At the ωB97M-V//ωB97X-D3(BJ) level, the gas-phase dissociative ionization e⁻ + Mg(tBu)Cl → Mg(tBu)⁺ + Cl + 2 e⁻ (remark: not checked against measurements) shows a thermochemical threshold at 0 K of 11.04 eV.
At the B2GP-PLYP-D3(BJ)//ωB97X-D3(BJ) level, the electron-induced cleavage of a free TeO(OH)$_2$ molecule into neutral TeO(OH), the OH⁺ fragment ion and 2 outgoing electrons (remark: not checked against measurements) shows a thermochemical threshold at 0 K of 16.07 eV.
According to ωB97M-V//ωB97X-D3(BJ), the gas-phase ion-pair formation e⁻ + Hf(OEt)2 → Hf(OEt)⁺ + OEt⁻ + e⁻ (remark: not checked against measurements) has a thermochemical threshold at 0 K of 9.57 eV.
According to ωB97M-V//ωB97X-D3(BJ), the gas-phase dissociative electron attachment e⁻ + CF3CHFCHF2 → CHF2CFCF3⁻ + H (parent molecule: 1,1,1,2,3,3-hexafluoropropane) (remark: not checked against measurements) has a thermochemical threshold at 0 K of 1.93 eV.
According to PBE0-D3(BJ)//ωB97X-D3(BJ), the gas-phase dissociative electron attachment e⁻ + Si(OH)(OEt)2 → Si(OEt)2⁻ + OH (remark: not checked against measurements) has a thermochemical threshold at 0 K of 3.48 eV.
According to PBE0-D3(BJ)//ωB97X-D3(BJ), the electron-induced cleavage of a free Fe(CO)(NO) molecule into neutral Fe(CO), the NO⁺ fragment ion and 2 outgoing electrons (remark: not checked against measurements; the double hybrid and the other functionals disagree; a ground state's spin is unsure) has a thermochemical threshold at 0 K of 11.89 eV.
At the ωB97M-V//ωB97X-D3(BJ) level, the gas-phase dissociative ionization e⁻ + AlEtCl → AlCl⁺ + C2H5 + 2 e⁻ (remark: not checked against measurements) shows a thermochemical threshold at 0 K of 10.38 eV.
At the ωB97M-V//ωB97X-D3(BJ) level, dissociative ionization of gas-phase CHClBr$_2$ by electron impact to give CHClBr⁺ + Br + 2e⁻ shows a thermochemical threshold at 0 K of 10.58 eV.
At the ωB97M-V//ωB97X-D3(BJ) level, the gas-phase dissociative electron attachment e⁻ + GeBr3I → GeBr3⁻ + I (remark: not checked against measurements) shows a thermochemical threshold at 0 K of -1.56 eV.
According to PBE0-D3(BJ)//ωB97X-D3(BJ), the gas-phase dissociative ionization e⁻ + Si(iPr)Cl3 → SiCl3⁺ + iPr + 2 e⁻ (remark: not checked against measurements) has a thermochemical threshold at 0 K of 11.49 eV.
According to B2GP-PLYP-D3(BJ)//ωB97X-D3(BJ), dissociative ionization of gas-phase CH$_2$FI by electron impact to give CH$_2$I⁺ + F + 2e⁻ (remark: this method's mean absolute error is over its lab check's limit) has a thermochemical threshold at 0 K of 12.82 eV.
According to r²SCAN-D4//ωB97X-D3(BJ), the reaction IrI(CO)3(g) + e⁻ → Ir(CO)3⁻(g) + I(g) (remark: not checked against measurements) has a thermochemical threshold at 0 K of 0.20 eV.
According to ωB97M-V//ωB97X-D3(BJ), the gas-phase dissociative ionization e⁻ + SiCl2(NCMe) → SiCl2⁺ + MeCN + 2 e⁻ (NCMe: acetonitrile) (remark: not checked against measurements) has a thermochemical threshold at 0 K of 10.03 eV.
According to PBE0-D3(BJ)//ωB97X-D3(BJ), the gas-phase dissociative electron attachment e⁻ + Ta(NH2)3 → Ta(NH2)2⁻ + NH2 (remark: not checked against measurements) has a thermochemical threshold at 0 K of 3.96 eV.
According to CCSD(T)//ωB97X-D3(BJ), the gas-phase dissociative ionization e⁻ + NH2OH → NH2⁺ + OH + 2 e⁻ (parent molecule: hydroxylamine) has a thermochemical threshold at 0 K of 13.75 eV.
At the ωB97M-V//ωB97X-D3(BJ) level, the gas-phase dissociative electron attachment e⁻ + MoCl3(NH2) → MoCl2(NH2) + Cl⁻ (remark: not checked against measurements) shows a thermochemical threshold at 0 K of -0.27 eV.
At the CCSD(T)//ωB97X-D3(BJ) level, the gas-phase dissociative ionization e⁻ + ZrCpF → ZrCp + F⁺ + 2 e⁻ (remark: not checked against measurements; a ground state's spin is unsure) shows a thermochemical threshold at 0 K of 24.33 eV.
According to r²SCAN-D4//ωB97X-D3(BJ), dissociative ionization of gas-phase PCl$_2$(SH) by electron impact to give PCl(SH)⁺ + Cl + 2e⁻ (remark: not checked against measurements) has a thermochemical threshold at 0 K of 11.19 eV.
According to r²SCAN-D4//ωB97X-D3(BJ), the gas-phase dissociative ionization e⁻ + W(SiMe3)F5 → W(SiMe3)F4 + F⁺ + 2 e⁻ (remark: not checked against measurements) has a thermochemical threshold at 0 K of 22.10 eV.
At the B2GP-PLYP-D3(BJ)//ωB97X-D3(BJ) level, dissociative electron ionisation of an isolated CaCl$_2$ molecule giving neutral CaCl, Cl⁺ and 2 outgoing electrons (remark: not checked against measurements) shows a thermochemical threshold at 0 K of 17.70 eV.
According to r²SCAN-D4//ωB97X-D3(BJ), the gas-phase dissociative electron attachment e⁻ + Hhfac → CF3C(OH)CHCO⁻ (rearranged) + CF3 (parent molecule: hexafluoroacetylacetone (enol)) (remark: not checked against measurements) has a thermochemical threshold at 0 K of 0.01 eV.
According to r²SCAN-D4//ωB97X-D3(BJ), the gas-phase ion-pair dissociation e⁻ + CF$_2$I$_2$ → CF$_2$I⁺ + I⁻ + e⁻ (remark: not checked against measurements) has a thermochemical threshold at 0 K of 7.04 eV.
At the CCSD(T)//ωB97X-D3(BJ) level, the HfH$_3$ + H⁻ channel of DEA to gaseous HfH$_4$ (remark: not checked against measurements) shows a thermochemical threshold at 0 K of 2.66 eV.
According to r²SCAN-D4//ωB97X-D3(BJ), the gas-phase dissociative ionization e⁻ + Si(NEtMe)(OMe)3 → Si(OMe)3⁺ + NEtMe + 2 e⁻ (remark: not checked against measurements) has a thermochemical threshold at 0 K of 10.19 eV.
According to B2GP-PLYP-D3(BJ)//ωB97X-D3(BJ), the gas-phase ion-pair formation e⁻ + IrCp(CNMe) → Ir(CNMe)⁺ + Cp⁻ + e⁻ (CNMe: methyl isocyanide) (remark: not checked against measurements; a ground state's spin is unsure) has a thermochemical threshold at 0 K of 8.85 eV.
According to PBE0-D3(BJ)//ωB97X-D3(BJ), the gas-phase dissociative electron attachment e⁻ + Fe(CO)4(CNMe) → Fe(CO)3(CNMe)⁻ + CO (CNMe: methyl isocyanide) (remark: not checked against measurements; the double hybrid and the other functionals disagree) has a thermochemical threshold at 0 K of -0.03 eV.
At the ωB97M-V//ωB97X-D3(BJ) level, the gas-phase dissociative ionization e⁻ + SeH(OtBu) → SeH⁺ + OtBu + 2 e⁻ (remark: not checked against measurements) shows a thermochemical threshold at 0 K of 11.93 eV.
At the B2GP-PLYP-D3(BJ)//ωB97X-D3(BJ) level, the gas-phase dissociative electron attachment e⁻ + (SiMeCl2)2 → SiMeCl2⁻ + SiMeCl2 (parent molecule: 1,1,2,2-tetrachloro-1,2-dimethyldisilane) (remark: not checked against measurements) shows a thermochemical threshold at 0 K of 1.25 eV.
At the ωB97M-V//ωB97X-D3(BJ) level, the gas-phase dissociative ionization e⁻ + RuO2I2 → RuO2I⁺ + I + 2 e⁻ (remark: not checked against measurements; includes a large, rough spin-orbit shift; a ground state's spin is unsure) shows a thermochemical threshold at 0 K of 11.25 eV.
At the CCSD(T)//ωB97X-D3(BJ) level, CHFCl⁻ formation by electron attachment to gas-phase CHFCl$_2$ with loss of a neutral chlorine atom (remark: not checked against measurements) shows a thermochemical threshold at 0 K of 2.26 eV.
According to PBE0-D3(BJ)//ωB97X-D3(BJ), SO$_2$Br⁻ formation by electron attachment to gas-phase SO$_2$Br$_2$ with loss of a neutral bromine atom (remark: not checked against measurements) has a thermochemical threshold at 0 K of -2.13 eV.
According to r²SCAN-D4//ωB97X-D3(BJ), the gas-phase dissociative ionization e⁻ + Ti(NMe2)4 → Ti(NMe2)3⁺ + NMe2 + 2 e⁻ (remark: not checked against measurements) has a thermochemical threshold at 0 K of 8.73 eV.